Computed values

- Nb3Cu [Pm-3n]: r2SCAN bulk modulus K 177 GPa